Relaxed structures from a DFT study of an O vacancy near the interface of GeO2 on Ge(110)

They can include metastable forms and reference structures, such as a clean host or a free molecule. Learned potentials proposed many of the starting structures, and made any amorphous part.

A periodic cell (Ge254H8O141), relaxed in HSE06:
403
Lattice="11.3532 12.0419 0 -11.3532 12.0419 0 -0.2367 0.3268 27.2834" pbc="T T T"
Ge -2.888 6.129 0.74
Ge 2.618 6.154 0.714
Ge -8.586 14.145 0.696
Ge 2.755 14.149 0.7
Ge -2.891 18.174 0.746
Ge -8.699 10.077 0.804
Ge -2.96 10.115 0.8
Ge 2.643 10.074 0.799
Ge 8.385 10.112 0.803
Ge 1.319 12.172 0.841
Ge 2.607 18.203 0.769
Ge 1.316 4.071 0.888
Ge -10.027 12.173 0.852
Ge -4.274 12.163 0.918
Ge 7.079 12.165 0.928
Ge -4.1 16.028 0.883
Ge 7.244 16.032 0.882
Ge 1.301 16.115 0.877
Ge -4.306 8.109 1.04
Ge 1.188 8.126 1.005
Ge 7.034 8.107 1.036
Ge -2.707 13.994 0.964
Ge 8.643 14.001 0.966
Ge 1.187 20.18 1.041
Ge 4.221 6.102 2.693
Ge -7.107 14.163 2.707
Ge 4.241 14.165 2.707
Ge 4.222 18.144 2.72
Ge -1.486 6.105 2.82
Ge -7.197 10.103 2.812
Ge -1.538 10.137 2.83
Ge 4.155 10.104 2.805
Ge -5.775 12.111 2.83
Ge 5.576 12.114 2.837
Ge -5.646 16.146 2.812
Ge 5.706 16.145 2.819
Ge -1.489 18.153 2.825
Ge -1.545 22.183 2.836
Ge -0.017 0.046 2.913
Ge -0.016 4.13 2.942
Ge -0.015 12.087 2.907
Ge -0.024 16.172 2.935
Ge -1.36 2.09 2.961
Ge -5.737 8.114 2.99
Ge -0.126 8.135 3.017
Ge 5.612 8.113 2.99
Ge -1.361 14.128 2.961
Ge -0.133 20.185 3.044
Ge 2.836 6.109 4.78
Ge -4.34 12.133 4.833
Ge 7.012 12.137 4.84
Ge -8.538 14.147 4.758
Ge 2.815 14.148 4.757
Ge 2.833 18.15 4.798
Ge 1.415 4.121 4.905
Ge -2.895 6.105 4.855
Ge 1.39 8.105 4.92
Ge -8.548 10.106 4.863
Ge -2.91 10.139 4.858
Ge 2.807 10.107 4.857
Ge 8.439 10.142 4.865
Ge -9.94 12.117 4.885
Ge 1.414 12.117 4.879
Ge -2.899 14.134 4.867
Ge 8.458 14.136 4.869
Ge -4.316 16.148 4.872
Ge 7.04 16.148 4.876
Ge 1.41 16.161 4.897
Ge -2.899 18.148 4.856
Ge 1.388 20.147 4.939
Ge -4.31 8.117 4.969
Ge 7.041 8.119 4.969
Ge 4.227 6.121 6.831
Ge -1.463 10.127 6.844
Ge -5.731 12.142 6.843
Ge -7.153 14.146 6.811
Ge 4.202 14.148 6.808
Ge 4.225 18.161 6.843
Ge -1.456 2.103 6.859
Ge -0.034 4.113 6.889
Ge -1.464 6.112 6.87
Ge -0.044 8.114 6.897
Ge -7.128 10.118 6.865
Ge 4.227 10.121 6.861
Ge -11.39 12.135 6.87
Ge -0.039 12.136 6.862
Ge 5.625 12.145 6.85
Ge -1.461 14.143 6.857
Ge -5.724 16.147 6.87
Ge 5.632 16.148 6.874
Ge -0.038 16.152 6.881
Ge -1.467 18.152 6.871
Ge -0.048 20.154 6.913
Ge -1.463 22.169 6.852
Ge -5.71 8.115 6.971
Ge 5.645 8.117 6.971
Ge 2.806 6.125 8.844
Ge 2.787 10.126 8.849
Ge -4.285 12.143 8.819
Ge 7.077 12.146 8.825
Ge -8.578 14.149 8.828
Ge 2.779 14.149 8.822
Ge 1.376 4.131 8.899
Ge -2.858 6.116 8.911
Ge 1.372 8.114 8.887
Ge -8.569 10.119 8.853
Ge -2.876 10.125 8.857
Ge 8.482 10.125 8.869
Ge -9.987 12.134 8.881
Ge 1.366 12.137 8.871
Ge -2.867 14.15 8.859
Ge 8.493 14.155 8.861
Ge -4.29 16.152 8.865
Ge 1.372 16.168 8.889
Ge 7.068 16.156 8.867
Ge -2.862 18.155 8.909
Ge 2.8 18.163 8.852
Ge 1.367 20.152 8.905
Ge -4.286 8.111 8.973
Ge 7.07 8.114 8.973
Ge -7.111 10.112 10.821
Ge 4.249 10.123 10.816
Ge -5.731 12.137 10.785
Ge 5.642 12.139 10.796
Ge -7.145 14.149 10.82
Ge 4.224 14.15 10.807
Ge -5.729 16.153 10.842
Ge 5.631 16.159 10.846
Ge -1.428 2.146 10.852
Ge -0.024 4.148 10.924
Ge 4.22 6.119 10.864
Ge -0.02 8.127 10.903
Ge -1.454 10.112 10.851
Ge -11.407 12.137 10.888
Ge -0.057 12.137 10.875
Ge -1.443 14.181 10.855
Ge -0.034 16.179 10.908
Ge 4.209 18.154 10.873
Ge -0.025 20.163 10.923
Ge -1.452 22.154 10.87
Ge -1.484 6.134 10.97
Ge -5.705 8.107 10.997
Ge 5.652 8.12 10.997
Ge -1.49 18.171 10.967
Ge -4.202 12.141 12.678
Ge 7.178 12.148 12.693
Ge -2.868 10.097 12.843
Ge -8.447 10.156 12.845
Ge 2.919 10.166 12.844
Ge 1.421 12.101 12.83
Ge -8.565 14.128 12.827
Ge 2.806 14.118 12.806
Ge -2.898 14.187 12.815
Ge 8.468 14.205 12.804
Ge 2.81 6.121 12.877
Ge 1.463 8.163 12.864
Ge 8.513 10.099 12.883
Ge -9.938 12.1 12.851
Ge 1.372 16.121 12.924
Ge -4.41 16.159 12.897
Ge 6.958 16.167 12.899
Ge 2.793 18.148 12.886
Ge 1.452 20.194 12.892
Ge 1.376 4.104 12.95
Ge -2.937 6.12 13.008
Ge -2.974 18.166 12.982
Ge -4.355 8.151 13.098
Ge 6.996 8.165 13.103
Ge -5.486 12.302 14.69
Ge 5.92 12.307 14.721
Ge -1.476 2.012 14.788
Ge -0.023 8.124 14.8
Ge -1.462 10.073 14.822
Ge 4.385 10.396 14.844
Ge -0.044 12.037 14.784
Ge -1.502 13.999 14.813
Ge -7.133 14.091 14.813
Ge 4.226 14.075 14.801
Ge -0.031 20.127 14.84
Ge -0.042 24.11 14.816
Ge -7.01 10.388 14.854
Ge -0.162 16.058 14.875
Ge -5.907 16.208 14.893
Ge 5.454 16.192 14.886
Ge -1.453 18.137 14.923
Ge -1.432 22.117 14.881
Ge -0.091 4.028 14.96
Ge -1.404 6.108 14.967
Ge 4.127 6.264 14.96
Ge 4.137 18.281 14.952
Ge -5.849 8.258 15.179
Ge 5.521 8.269 15.204
O -8.28 10.74 16.033
H -2.342 10.044 16.073
H 9.022 10.047 16.118
O 3.172 10.726 16.079
O -4.318 12.37 16.069
O 7.143 12.352 16.064
O 3.131 13.682 16.148
O 6.735 16.015 16.108
O -4.611 16.058 16.1
O -8.118 13.689 16.239
O 2.921 6.273 16.271
O 0.887 8.324 16.316
O 0.805 11.986 16.34
O 3.007 18.251 16.324
O 0.953 3.944 16.396
O -10.553 12.172 16.377
O 0.826 16.106 16.356
O 0.825 20.166 16.398
O -2.262 6.419 16.504
O -2.277 18.379 16.491
Ge 2.487 12.172 16.749
Ge -2.904 13.261 16.672
Ge 8.508 13.332 16.664
O -5.231 8.127 16.85
Ge -8.859 12.203 16.782
O 6.135 8.197 16.881
Ge 2.033 7.421 17.238
H -5.001 11.383 17.192
H 6.398 11.438 17.221
Ge 2.037 19.322 17.292
O -5.703 10.839 17.6
O 5.673 10.933 17.639
O -2.138 12.063 17.744
O 9.475 12.24 17.672
O -0.247 13.965 17.749
Ge -4.465 15.744 17.805
Ge 6.882 15.73 17.818
O -3.397 14.393 17.916
O 7.934 14.368 17.945
Ge 0.233 15.613 17.918
O 3.041 8.58 18.035
Ge 0.441 3.711 18.065
Ge -2.21 5.779 18.124
Ge -2.219 17.85 18.149
O 2.948 20.565 18.086
O -1.167 4.396 18.208
Ge -5.227 9.285 18.186
Ge 6.107 9.362 18.215
O 0.339 1.997 18.296
O -3.788 5.123 18.517
O 1.222 6.548 18.502
O -8.578 12.176 18.49
O 2.723 12.263 18.462
O -5.968 15.266 18.538
O -1.098 16.576 18.458
O -3.785 17.162 18.541
O 1.303 18.354 18.539
O 5.396 15.246 18.584
O -3.599 9.195 18.816
Ge -0.937 12.753 18.808
O 7.728 9.291 18.867
Ge 10.568 12.839 18.893
O 1.514 15.635 19.081
O 3.598 5.18 19.247
O -1.852 7.023 19.304
O -1.885 19.158 19.26
Ge 1.843 5.14 19.378
O 0.142 11.517 19.383
O 3.798 17.298 19.483
O 0.159 23.532 19.468
O -6.238 9.026 19.583
O 5.098 9.106 19.615
Ge 2.061 17.195 19.608
Ge -7.947 8.837 19.739
Ge 3.39 8.863 19.723
Ge 1.822 11.686 19.832
Ge -9.501 11.649 19.866
Ge -6.715 15.999 19.928
Ge -3.071 8.059 20.021
Ge 4.767 15.962 20.039
Ge -3.102 20.149 20.025
O -1.467 13.688 20.165
O 9.805 13.694 20.184
O -4.419 7.049 20.446
O -8.856 10.144 20.428
O 2.432 10.157 20.374
O -4.447 19.112 20.407
O 3.13 7.565 20.844
O -7.843 15.037 20.825
O 3.146 19.614 20.896
O 3.664 15.051 21.004
O 6.135 16.38 21.022
O -5.406 16.451 20.978
O 1.397 5.386 21.053
O 1.941 12.822 21.143
O -9.391 12.786 21.177
O 1.474 17.457 21.219
O -3.794 12.7 21.328
O 7.494 12.718 21.36
O -2.597 8.933 21.459
O -2.6 20.959 21.49
O -6.624 12.613 21.629
Ge -2.333 13.586 21.646
Ge -4.754 17.923 21.612
Ge -4.69 5.859 21.657
O 4.654 12.486 21.687
Ge 8.964 13.588 21.673
Ge -8.02 13.624 21.828
Ge 1.917 6.846 21.855
Ge 3.322 13.585 21.865
Ge 1.968 18.942 21.974
O -2.723 3.168 22.135
O 0.526 7.87 22.096
O -2.71 15.2 22.103
O 6.28 10.348 22.239
O -5.077 10.382 22.204
O 0.567 19.95 22.182
Ge -5.105 12.13 22.315
Ge 6.21 12.092 22.347
O -6.022 6.488 22.6
O 5.321 6.549 22.595
O -3.349 17.707 22.637
O -3.298 5.689 22.704
Ge -3.648 9.517 22.743
Ge 7.72 9.509 22.781
O -1.299 12.964 22.894
O 10.023 12.982 22.909
O 0.022 10.487 23.01
O 0.026 22.566 23.04
O 2.583 6.38 23.405
Ge -2.756 4.224 23.496
Ge 0.238 8.847 23.503
O 2.873 13.914 23.516
O -8.451 13.966 23.48
Ge -2.759 16.272 23.453
O 2.657 18.507 23.516
O -2.795 10.719 23.643
Ge 0.251 20.942 23.571
O 8.556 10.733 23.663
Ge -1.236 11.46 23.731
O -4.151 8.258 23.813
Ge 10.109 11.486 23.753
O 7.235 8.256 23.866
O -4.954 12.773 23.932
Ge -5.618 7.352 24.043
O 6.364 12.759 23.954
Ge 5.758 7.362 24.055
O -1.181 4.475 24.194
O -1.19 16.542 24.17
O -1.206 8.325 24.375
O 4.54 15.939 24.381
O -6.801 15.957 24.378
O -1.2 20.409 24.421
O -6.907 8.41 24.584
O 4.447 8.399 24.58
O 1.567 8.643 24.64
O -3.927 15.778 24.655
O 7.415 15.78 24.688
O 1.57 20.762 24.726
O 1.744 4.243 24.83
Ge -8.291 15.131 24.769
Ge 3.042 15.121 24.765
O 1.726 16.279 24.8
Ge 2.007 6.953 24.94
H -7.355 12.28 24.994
H 3.968 12.271 25.034
Ge 2.026 19.076 25.024
O 0.187 2.138 25.18
O 0.161 14.176 25.157
Ge 0.046 15.927 25.242
Ge 0.06 3.891 25.269
O -5.253 6.185 25.273
Ge -5.884 12.184 25.306
Ge 5.441 12.178 25.334
Ge -5.405 16.497 25.261
Ge 5.926 16.497 25.268
O -5.23 18.224 25.271
O 0.409 6.329 25.449
O -0.888 11.632 25.419
O 10.459 11.646 25.441
O 0.429 18.416 25.477
O -5.372 10.521 25.604
O 5.959 10.515 25.631
Ge -0.913 7.436 25.853
Ge -0.912 19.497 25.887
Ge 4.732 9.342 26.029
Ge -6.599 9.357 26.028
O 3.046 6.681 26.315
Ge -0.511 13.074 26.347
O -8.132 14.342 26.323
O 3.205 14.352 26.33
Ge -0.505 1.044 26.366
O -2.285 6.558 26.437
O -2.28 18.602 26.447
O 3.06 18.772 26.389
O 3.345 10.245 26.568
O -7.974 10.269 26.585
H -2.315 10.405 26.844
H 9.034 10.407 26.848
O -5.411 13.021 26.753
O 5.927 13.021 26.774
O -2.019 13.866 26.795
O 9.339 13.883 26.799
O -5.602 16.101 26.934
O 5.73 16.111 26.945
O -0.245 16.269 26.943
O -0.242 4.22 26.97
O -0.39 8.534 27.102
O -5.953 8.301 27.229
O 5.375 8.29 27.237
O -0.408 20.582 27.155
